DFT results

formula; space group; method; result
InVSe2; P-6m2, hexagonal; DFT-r2SCAN; "shear modulus 21.6 GPa; Young's modulus 55.4 GPa; Poisson ratio 0.28; density 5.95 g/cm³; hydrostatic bulk modulus 41.9 GPa; universal anisotropy index 3.3"
NpI2Cl3; Imm2, orthorhombic; r2SCAN+rVV10; "sizes of spin moments (with spin-orbit coupling, Np) 2.24 μB; sizes of spin moments (with spin-orbit coupling, I) 0.12 μB"
Ca3AuSn2; P4/mmm, tetragonal; DFT-r2SCAN; states at the Fermi level 0.44 per eV per atom
Rh2Pt6Zn; P4_2/mnm, tetragonal; DFT-r2SCAN; "plasma frequency 5.07 eV; rms Fermi velocity 3.78 ×10⁵ m/s; resistivity times mean free path 7.87 ×10⁻¹⁶ Ω m²; lowest plasma frequency 4.98 eV; highest plasma frequency 5.12 eV; resistivity times mean free path along best axis 7.62 ×10⁻¹⁶ Ω m²"
Zn3MnF8; Cm, monoclinic; r2SCAN+U; "log moment slope with log volume 0.01; hydrostatic bulk modulus 63.8 GPa"
Ba2PdIn3; Cm, monoclinic; DFT-r2SCAN; "field gradient Vzz (Pd) 6.18 ×10²¹ V/m²; field gradient's asymmetry (Pd) 0.83; quadrupole coupling size (Pd) 98.6 MHz; highest NQR line (Pd) 26.8 MHz"
RbCuHgF6; Imma; r2SCAN shifted to the HSE06 gap; "onset of direct absorption at 1 per μm 3.21 eV; calculated onset above band gap 0.34 eV; onset of direct absorption at 10 per μm 3.91 eV; direct absorption at 589 nm 0.00 per μm; efficiency of an ideal solar cell 0.5 μm thick by direct absorption 3.0 %"
V3O4F2; P-1; r2SCAN+U; "other spins edge below the valence band top 2.25 eV; other spins edge above the conduction band bottom 1.30 eV"
TaMnB4; P6/mmm, hexagonal; DFT-r2SCAN; "sizes of spin moments (with spin-orbit coupling, Mn) 2.89 μB; net spin moment (with spin-orbit coupling) 2.87 μB per formula unit"
Zr4RuPd; P4/mmm, tetragonal; DFT-r2SCAN; formation energy -0.46 eV/atom
LiH3F4; R-3c, rhombohedral; DFT-r2SCAN; "energy above hull 7 meV/atom; cohesive energy 3.56 eV/atom; density 2.20 g/cm³"
AuHfN; R-3m, rhombohedral; DFT-r2SCAN; volume 16.3 Å³/atom
Li2AgRhBr6; R3; DFT-r2SCAN; "nearest neighbours (Rh–Br) 2.50 Å; nearest neighbours (Li–Br) 2.69 Å; nearest neighbours (Ag–Br) 2.77 Å"
Fr6At2Br3; C2/m, monoclinic; r2SCAN+rVV10; formation energy -1.58 eV/atom
PdF2-type nickelous fluoride; -; r2SCAN+U; "field gradient Vzz (Ni) 0.22 ×10²¹ V/m²; field gradient's asymmetry (Ni) 0.35; quadrupole coupling size (Ni) 0.868 MHz; highest NQR line (Ni) 0.443 MHz; field gradient Vzz (F) -9.51 ×10²¹ V/m²; field gradient's asymmetry (F) 0.04"
AmTa2O7; C2/m, monoclinic; r2SCAN shifted to the HSE06 gap; "calculated onset above band gap 0.28 eV; onset of direct absorption at 10 per μm 2.74 eV; direct absorption at 589 nm 4.6 per μm; efficiency of an ideal solar cell 0.5 μm thick by direct absorption 18.7 %"